pristine Ru(0001), reaction HfCp(NMe2)3 → Hf(C5H5)(NMe2)2* + NMe2* (HfCp(NMe2)3 = (cyclopentadienyl)tris(dimethylamido)hafnium) at a full inhibitor layer of 1,2,4-triazole (bound by triazole → C2H3N3*; 3.8 per nm²), less one molecule per cell,, 1.57 nm² cell, gas at 10 Pa by transition-state theory on r2SCAN+rVV10 (remark: not checked against measurements; an unconfirmed saddle; the product can fall back, so it assumes a further step that takes 1 s; with estimated vibrations) => log10 of the net turnover frequency in s⁻¹ at 150 °C, neglecting competing reactions -4.5, log10 of the net turnover frequency in s⁻¹ at 250 °C, neglecting competing reactions -7.4, log10 of the net turnover frequency in s⁻¹ at 350 °C, neglecting competing reactions -9.5
the aqueous cleavage of the Si-N bond of Si(NH2)2(OH)-NHSiH3 (a cluster model of silicon nitride) by water (helped by H3PO4), 3 further explicit waters, etchant at 1 mol/L, associative path by ωB97M-V/C-PCM//B3LYP-D4 (remark: this method missed its lab check; in ωB97M-V/SMD it lies below a neighboring minimum, so is no barrier from that side) => Gibbs energy of the sixth transition state relative to the separated reactants (H transfer, 25 °C) 3.5 kJ/mol, Gibbs energy of the seventh transition state relative to the separated reactants (H transfer, 25 °C) 1.9 kJ/mol
freestanding ZrO2 membrane with (101) faces and 8 cation layers, derived from the polar oIII polymorph (Pca2_1), polar axis c, bare by one-shot HSE06 on r2SCAN+rVV10 orbitals and geometries (remark: not checked against measurements; it may have no barrier to the lower form; only metastable; the k-mesh can miss a band edge) => electron affinity from the bulk CBM at the positive polar surface 1.09 eV, bulk-referenced electron affinity (negative polarization face) 2.77 eV
silanol-terminated SiO2 (α-cristobalite, (101) face) with 4.9 single ≡Si–OH sites per nm², N atom (in C8H26N4Zr; bonded to 2 C and Zr; one of 2 alike) of reacted Zr(NMe2)4 (turned into C8H26N4Zr (with H2 from the slab, on O)), coverage 0.61 per nm² by r2SCAN+rVV10 (remark: other products may be lower) => N-C bond distance 1.45 angstrom, N-Zr bond distance 2.10 angstrom, height relative to the topmost heavy atom of the surface before adsorption 2.9 angstrom
antiperovskite Ni3InN, r2SCAN structure by DFT-r2SCAN => product of bulk resistivity and electron mean free path, ρ₀λ, for constant mean free path 20.4 ×10⁻¹⁶ Ω m²
the gas-phase dissociative electron attachment e⁻ + TaO(OH)3 → Ta(OH)3 + O⁻ by ωB97M-V//ωB97X-D3(BJ) (remark: not checked against measurements) => thermodynamic energy threshold E_thr at 0 K 6.44 eV
α-GaN, Nb dopant on a Ga site (NbGa), charge +2, no free-carrier scattering, averaged over directions by HSE06 (partly with r2SCAN force constants) + T-matrix and Boltzmann transport (remark: the same calculation in r2SCAN missed its lab check on dopants that give free carriers; the defect's scattering is probably a little low; from a small supercell, whose images affect the defect strongly) => phononic thermal conductivity at 300 K with 1 × 10¹⁷ defects per cubic centimeter 238 W/(m K), lattice thermal conductivity κ_L (300 K, 1e18 defects/cm³) 237 W/(m K), phononic thermal conductivity at 300 K with 1 × 10¹⁹ defects per cubic centimetre 222 W/(m K), lattice thermal conductivity at 300 K for a defect concentration of 1 × 10²⁰ cm⁻³ 155 W/(m K), κ_lat(300 K) at a defect concentration of 1×10²¹ cm⁻³ 67.2 W/(m K)
amorphous InGaZnO4 of low density (5.24 g/cm³), O atom (bonded to 3 In and 1 Ga; 3.91 Å from the defect) at an O vacancy (charge 0; the missing O was bonded to 2 In and 1 Zn; nearest metals In at 1.8 Å, Zn at 2.1 Å, In at 2.5 Å, Ga at 3.1 Å and Ga at 3.6 Å) by DFT-r2SCAN (remark: such values missed their lab check; a learned potential made the glass; the sign means little, as η is near 1) => ¹⁷O quadrupole coupling C_Q (eQV_zz/h) -2.28 MHz, asymmetry η_Q of the quadrupole coupling tensor 0.92